{"formula": "bare Mo(110)", "case": "band of the antisymmetric N-H stretch of NH2 bonded to two Mo (one mode per cell) at the reacting site after the step NH3 → NH2* + H* (NH3 dissociates at a bond to H), 1.1 nm² cell", "xc": "rev-vdW-DF2", "remark": "not checked against measurements; the product may have lower forms", "surface-normal component of the infrared intensity per cell [km/mol]": 0.1}
{"formula": "bare AlN(10-10)", "case": "ordered monolayer of the carboxylic acid C5H10O2 (R-COOH → RCOO* + H*, R = butyl, H* on a surface anion)", "xc": "optB88-vdW on rev-vdW-DF2 geometries", "remark": "this kind of calculation missed its lab check", "most favourable monolayer density in terms of energy per molecule (of 2.59, 3.24 and 4.32) [molecules/nm²]": 3.24}
{"formula": "layer of O adatoms on the (110) surface of RuAl with mixed Al-Ru termination", "case": "in-plane cell area 1.01 nm²", "xc": "rev-vdW-DF2", "remark": "the surface itself rearranges; at best metastable in rev-vdW-DF2; lies above a mixture of thinner and denser layers in rev-vdW-DF2; may be far too high, as forms that rebuild the surface were set aside", "Φ(θ = 12.8 nm⁻²) [eV]": 5.70, "Bader net charge per adsorbed species (mean) at 12.8/nm² [e]": -1.39}
{"formula": "t-ZrO2:Sc (P42/nmc) with 12.5% Sc on the cation sublattice and 3.12% charge-compensating V_O on the O sublattice", "case": "epitaxially strained to the (001) plane of the polar phase at 0% biaxial strain, in its own lowest-energy orientation, single Zr28Sc4O62 SQS", "xc": "r2SCAN meta-GGA", "remark": "the same calculation in r2SCAN+rVV10 missed its lab check", "mean static dielectric constant at fixed strain": 39.3, "ε_⊥ at constant strain (4-fold axis in-plane)": 47.8, "lowest principal static dielectric constant at constant strain": 20.3, "intermediate principal low-frequency dielectric constant at constant strain, ionic plus electronic": 43.7, "largest principal static dielectric constant at fixed strain": 53.9}
{"formula": "P on Si's site near the interface of SiO2 on Si(001) (model 3)", "case": "d = 1.5 Å from interface 2 into a-SiO2, local coordination 4 × O", "xc": "HSE06 hybrid DFT", "remark": "one site in one model; one charge is only metastable; includes a wider rearrangement of the stack; not converged with the cell's size; this method missed its lab check", "charge transition level above the Si VBM for -1 → 0, at the fixed geometry of the initial charge state [eV]": 0.90, "relaxation energy after the vertical transition from charge -1 to 0 [eV]": 0.53, "ΔQ between the relaxed geometries of charge states 0 and -1 [amu^½ Å]": 3.5}
{"formula": "gaseous Ga(EtCp)", "case": "name: (ethylcyclopentadienyl)gallium", "xc": "G0W0@ωB97X-D3(BJ)//ωB97X-D3(BJ)", "remark": "not checked against measurements", "electron binding energy of occupied level 2, numbered downward from the highest with degenerate levels taken together [eV]": 8.7, "electron binding energy of occupied level 3, numbered downward from the highest with degenerate levels taken together [eV]": 8.9, "electron binding energy of occupied level 4, numbered downward from the highest with degenerate levels taken together [eV]": 12.1, "electron binding energy of occupied level 5, numbered downward from the highest with degenerate levels taken together [eV]": 12.2, "electron binding energy of occupied level 6, numbered downward from the highest with degenerate levels taken together [eV]": 13.2, "electron binding energy of occupied level 7, numbered downward from the highest with degenerate levels taken together [eV]": 13.5}
{"formula": "reconstructed adsorbate-free β-Si3N4(0001)", "case": "one impact of a neutral 15 eV Ar atom, normal incidence (polar angle 0°), impact parameter 0.1 Å to the highest atom (N), 0.10 Å to top N and 1.47 Å to Si 0.6 Å below the top, slab temperature 0 K, at the force maximum on the projectile", "xc": "r²SCAN molecular dynamics", "remark": "one trajectory, not a mean", "force on the incident particle [eV/Å]": 15.3, "projectile–N nearest-neighbor distance [angstrom]": 1.82, "projectile depth below the topmost host atom (negative if above) [angstrom]": -1.46, "projectile kinetic energy [eV]": 6.12}
{"formula": "N2H4 adsorbed on Ru(0001) precovered with 5.9 C2H5 per nm²", "case": "1.02 nm² cell", "xc": "r²SCAN+rVV10//rev-vdW-DF2", "remark": "the same calculation in rev-vdW-DF2 missed its lab check on clean surfaces", "chemisorption or physisorption energy (negative if bound) [eV]": -0.69, "ΔΔE_ads vs. clean surface (positive = weaker binding) [eV]": 1.22}
{"formula": "cubic diamond (C)", "case": "substitutional nitrogen atom adjacent to a substitutional sulfur atom, charge 0, spin 1/2, about Cs symmetry, nucleus: S with 3 C at 1.67 to 1.77 Å, part of the defect and with the most spin", "xc": "PBEsol on HSE06 geometries", "remark": "this charge is never the stable one; the isotropic part lacks core polarization", "isotropic component of the sulfur-33 hyperfine interaction [MHz]": 2.52, "³³S anisotropic hf interaction constant b (A_parallel = a_iso + 2b) [MHz]": 17.3}
{"formula": "initially bare TiN(100), after adsorbing 8.4 S per nm²", "case": "0.71 nm² cell", "xc": "r²SCAN+rVV10", "remark": "a rebuilt layer, which a real surface needn't reach; from a provisional projection; the slab may be too thin", "mean S-Ti ICOHP for added S bonded to 3 Ti [eV]": -3.13, "average covalent bond order ICOBI between S and Ti for newly added S bonded to 3 Ti": 0.67}
{"formula": "rutile-type TiO2 with 2 substitutional Ga on the Ti sublattice and 1 vacancy on the O sublattice per 8-formula-unit cell", "case": "coherent epitaxial (110) film on SnO2, most stable of the arrangements tested, P1 structure", "xc": "DFT (PBEsol)", "remark": "not checked against measurements; for one orientation of the dopants; the film keeps a shear from its dopants' order", "in-plane misfit strain from the basal lattice constant (tensile positive) [%]": 3.81, "in-plane strain imposed via lattice parameter c (positive = tensile) [%]": 8.21}
{"formula": "SnSSe/SnS2 van der Waals bilayer in AbC BcA stacking, upper SnSSe layer with Se facing SnS2, S facing vacuum and Sn in between", "case": "atomic planes listed from the bottom, A/B/C for anions, layers strained to share one in-plane unit cell", "xc": "HSE06 on r²SCAN+rVV10 geometries", "remark": "not checked against measurements", "vacuum-aligned VBM at Γ (upper-side vacuum) [eV]": -6.779, "proportion of the valence-band-edge state localised in layer 1 from the bottom [%]": 0.00, "proportion of the valence-band-edge state localised in layer 2 from the bottom [%]": 100, "CBM energy at the M point referenced to the top-surface vacuum level [eV]": -5.437, "contribution of layer 1 from the bottom to the conduction band minimum [%]": 72, "contribution of layer 2 from the bottom to the conduction band minimum [%]": 28}
{"formula": "monoclinic ZrO2", "sg": "P21/c", "case": "Al on Zr's site next to N on O's site, charge +1, spin 1/2, on the O site with 3 Zr at a mean 2.09 Å, about C1 symmetry, nucleus: Zr with 7 O at 2.01 to 2.37 Å, 2.97 Å from the atom with the most spin", "xc": "DD-PBE0 on HSE06 geometries", "remark": "this charge is never the stable one", "quadrupolar coupling constant of ⁹¹Zr [MHz]": -39.0, "∫(ρ↑ − ρ↓) dV over the atom's Voronoi cell [electrons]": 0.005}
{"formula": "reconstructed F-terminated amorphous SiO2", "case": "one impact of a neutral 5 eV Cl atom, projectile launched perpendicular to the surface, aimed to miss fluorine 1.4 Å deep by 0.56 Å and silicon 2.3 Å deep by 0.92 Å, 0 K substrate, depths taken from the highest host atom, negative above it", "xc": "r²SCAN molecular dynamics", "remark": "the total energy wasn't well conserved; one trajectory, not a mean; a learned potential made the glass", "projectile KE after 124.2 fs [eV]": 0.14, "projectile KE after 166.2 fs [eV]": 0.15, "projectile KE after 250.2 fs [eV]": 0.55, "projectile KE after 280.2 fs [eV]": 1.18, "projectile KE after 304.2 fs [eV]": 1.23, "projectile KE after 352.2 fs [eV]": 1.21}
{"formula": "wurtzite GaN", "sg": "P63mc", "case": "Co on Ga's site, charge +2", "xc": "HSE06 hybrid DFT", "remark": "from a small supercell, whose images affect the defect strongly", "on-site force constant of Co along the softest direction [eV/Å²]": 25.4, "Co self-force constant in the principal direction of intermediate stiffness [eV/Å²]": 26.0, "Co self-force constant along the stiffest principal axis [eV/Å²]": 26.0}
{"formula": "outward diffusion of fluorine at the Si-terminated hexagonal MoSi2(10-11) surface", "case": "1.4 × 10¹⁴ F atoms/cm², migration from the most favorable site 2.15–4.3 Å deep to the most favorable one no deeper than 2.15 Å", "xc": "RPBE on rescaled rev-vdW-DF2 geometries", "remark": "not checked against measurements; metastable, as a structure with a displaced host atom lies lower; the saddle leads to a state with a displaced host atom; not the effective barrier, as the route passes a lower minimum that would trap the atom", "saddle-point energy relative to the initial site, ZPE not included [eV]": 0.50}
{"formula": "interstitial H near the interface of SiO2 on relaxed Si0.25Ge0.75(001)", "case": "8.7 Å inside Si0.25Ge0.75 from interface 1, neighbours 1 Ge + 1 Si (charge +1) and 1 Si (charge -1)", "xc": "HSE06 hybrid DFT", "remark": "one site in one model; a metastable level; its depth differs with its charge; this method missed its lab check; includes rebonding", "ε_vert(+1→0) − E_VBM(Si0.25Ge0.75) [eV]": 0.76, "relaxation energy after the vertical transition from charge +1 to 0 [eV]": 0.12, "ε_vert(0→+1) − E_VBM(Si0.25Ge0.75) [eV]": 0.50, "relaxation energy after the vertical transition from charge 0 to +1 [eV]": 0.13, "ΔQ between the relaxed geometries of charge states +1 and 0 [amu^½ Å]": 8.8}
{"formula": "Zn/Sn co-doped zinc-blende GaN (4.17% Zn and 4.17% Sn, as fractions of cation sites)", "case": "0 GPa, Ga44Zn2Sn2N48 quasirandom supercell, single configuration", "xc": "r²SCAN+rVV10", "effective number of nearest neighbors of N": 4.0, "average length of bonds to N [angstrom]": 1.952}
{"formula": "second transition state in the aqueous cleavage of the Si-N bond of Si(NHSiH3)(OH)2-NHSiH3 (a cluster model of silicon nitride) by F⁻ with NH4⁺", "case": "3 further explicit waters, etchant at 1 mol/L, its parts already together, associative path; at this point: H transfer", "xc": "ωB97M-V/SMD//B3LYP-D4", "Wiberg index of the scissile Si–N bond to the leaving group": 0.52, "net atomic charge of the silicon centre from intrinsic atomic orbitals [e]": 1.82, "net atomic charge of the leaving N from IAO population analysis [e]": -1.07}
{"formula": "zinc blende Ge0.5Si0.5", "sg": "F-43m, No. 216", "case": "substitutional rhenium on the silicon site", "xc": "HSE06 hybrid DFT", "remark": "unreliable, as a larger cell changes the relaxation energy greatly", "reorganisation energy λ for electron capture by a centre of charge 0 [eV]": 0.12}
{"formula": "BaZrO3", "sg": "Pm-3m, No. 221", "case": "cubic perovskite structure, stretched along [111] with the remaining stresses relaxed to zero", "xc": "r2SCAN meta-GGA", "minimum phonon frequency over q-points commensurate with a small supercell at a tensile strain of 5% (excluding acoustic modes at Γ, imaginary given as negative) [THz]": 1.66}
{"formula": "amorphous ternary oxide containing indium and gallium in a mole ratio of 1 to 1", "case": "O atom (bonded to 2 In and 1 Ga; 2.48 Å from the defect) at an O vacancy holding one H (charge -1; as H on metal; the missing O was bonded to 3 In and 1 Ga; nearest metals In at 1.6 Å, Ga at 1.7 Å, In at 2.4 Å, In at 2.4 Å and Ga at 3.6 Å)", "xc": "r2SCAN meta-GGA", "remark": "not checked against measurements; a learned potential made the glass; metals trap two of the electrons, and in HSE06 such forms are almost never as stable as charge +1; without the cell's charged background, about 0.2 eV higher per unit of positive charge; with the core hole its sign may differ", "O 1s binding energy shift without final-state effects, relative to the O average in the defect-free film [eV]": -0.06, "initial-state contribution to the O 1s binding energy shift, referenced to the same atom with no defect present [eV]": 0.20}
{"formula": "O_i in a-In-Ga-Zn-O (In:Ga:Zn = 5:1:6)", "case": "at a site where it rests at charge 0 as a peroxide ion, with O bonded to Ga at 1.88 Å, In at 2.37 Å, and O bonded to Zn at 2.01 Å, Zn at 2.12 Å, In at 2.36 Å", "xc": "HISS", "remark": "a learned potential made the glass; not checked against measurements, and a related check on crystals missed; a single hole may be bound too weakly; one site in one model; includes a lasting rearrangement of the glass", "(0/-1) thermodynamic transition level below the conduction band edge [eV]": 1.34, "(0/-1) thermodynamic transition level above the valence band edge [eV]": 1.69}
{"formula": "interface-adjacent O vacancy for o-HfO2(100) on a-SiO2", "case": "orthorhombic HfO2 side, distance to interface 1 = 0.3 Å", "xc": "r2SCAN meta-GGA", "remark": "one site in one model; shallow levels aren't counted", "stable charge q for E_F at the VBM of orthorhombic HfO2 [e]": 2, "stable charge state with the Fermi level at the CBM of orthorhombic HfO2 [e]": -2}
{"formula": "bare anatase TiO2 (101) slab", "case": "reaction Ti* + Hdmae(g) → Ti(dmae)* + H* (on O) (dmae = 2-dimethylaminoethoxide) at a top Ti atom (originally bonded to 5 O), surface area of 1.55 nm² per cell", "xc": "ωB97M-V//r²SCAN+rVV10", "remark": "not checked against measurements", "energy of reaction for ligand uptake [eV]": -2.10}
{"formula": "amorphous multicomponent oxide with In, Ga and Zn cations in a mole ratio of 1:1:4", "case": "Zn atom (bonded to 4 O at 1.89 to 2.07 Å), sample 5, generated by quenching, no defect introduced", "xc": "r²SCAN with semicore states", "remark": "such values missed their lab check; a learned potential made the glass", "⁶⁷Zn quadrupole coupling C_Q (eQV_zz/h) [MHz]": -19.4}
{"formula": "a-Al2O3/a-InGaZnO4 stack", "case": "Al atom (bonded to 3 O at 1.73 to 1.74 Å and 1 Cl at 2.18 Å; bonded to the added Cl; 3.9 Å into the amorphous Al2O3 from the interface) at an O vacancy with added Cl (charge +1; 2.1 Å into the amorphous Al2O3 from the interface) in a stack", "xc": "HSE06 hybrid DFT", "remark": "one small model of the interface; includes a wider rearrangement of the stack", "Al IAO charge (ground state) [e]": 1.28}
{"formula": "amorphous multicomponent oxide with In, Ga and Zn cations in a mole ratio of 4:2:3", "case": "O atom (neighbours Ga at 1.87 Å (which has 4 O), In at 2.13 Å (4 O), In at 2.28 Å (6 O), In at 2.40 Å (6 O); H at 2.15 Å; 2.15 Å from the defect) at an O vacancy with one H 2.2 Å away (charge -1; as H on metal; the missing O was bonded to 2 In and 2 Ga; the metals nearest to the vacant site are In at 1.5 Å, Zn at 1.7 Å, In at 2.3 Å, Ga at 2.8 Å and Ga at 3.7 Å)", "xc": "r2SCAN meta-GGA", "remark": "such values missed their lab check; a learned potential made the glass; metals trap two of the electrons, and in HSE06 such forms are almost never as stable as charge +1", "¹⁷O NMR quadrupolar coupling parameter C_Q [MHz]": 3.40, "EFG asymmetry parameter η": 0.88}
{"formula": "amorphous Ga-Zn oxide (Ga:Zn = 2:1)", "case": "17 O atoms (those within 4 Å of the defect) at an O vacancy with one H 2.8 Å away (charge -1; as H on metal; the missing O was bonded to 2 Ga and 1 Zn; the metals nearest to the vacant site are Ga at 1.5 Å, Ga at 1.5 Å, Zn at 2.6 Å, Ga at 3.5 Å and Zn at 3.5 Å)", "xc": "r2SCAN meta-GGA", "remark": "not checked against measurements; a learned potential made the glass; metals trap two of the electrons; without the cell's charged background, about 0.2 eV higher per unit of positive charge", "mean O 1s ΔBE (initial state, same atoms, defective minus defect-free) [eV]": -0.23}
{"formula": "hydroxylated hexagonal La2O3(0001) surface with 10.0 OH/nm²", "case": "band of the O-H stretch of OH bonded to Hf and La (one mode per cell) at the reacting site after the step O-HfCl3* + H2O → O-HfCl2(OH)* + HCl (earlier: HfCl4 binds at O-H and loses Cl as HCl), in-plane cell area of 1.2 nm²", "xc": "rev-vdW-DF2", "remark": "such values missed their lab check in r2SCAN+rVV10; one of several forms of this termination; the product may have lower forms", "harm. freq. [cm⁻¹]": 3687}
{"formula": "amorphous ternary oxide containing indium and gallium in a mole ratio of 1 to 5", "case": "O atom (bonded to 1 In and 2 Ga; 2.96 Å from the defect) at an O vacancy (charge 0; the missing O was bonded to 4 Ga; nearest metals Ga at 1.9 Å, Ga at 1.9 Å, Ga at 2.4 Å, Ga at 2.8 Å and Ga at 3.1 Å)", "xc": "r2SCAN meta-GGA", "remark": "not checked against measurements; a learned potential made the glass; includes a lasting rearrangement of the glass; with the core hole its sign may differ", "O 1s binding energy shift without final-state effects, relative to the O average in the defect-free film [eV]": 0.21, "initial-state contribution to the O 1s binding energy shift, referenced to the same atom with no defect present [eV]": -0.06}
{"formula": "amorphous multicomponent oxide with In, Ga and Zn cations in a mole ratio of 2:3:1", "case": "O atom (bonded to 2 In and 1 Ga; 3.13 Å from the defect) at an O vacancy (charge +2; the missing O was bonded to 1 In and 2 Ga; nearest metals Ga at 1.9 Å, Ga at 2.3 Å, In at 2.5 Å, In at 3.0 Å and Ga at 3.2 Å)", "xc": "HSE06 on r²SCAN geometries", "remark": "such values missed their lab check; a learned potential made the glass", "¹⁷O NMR quadrupolar coupling parameter C_Q [MHz]": 5.45}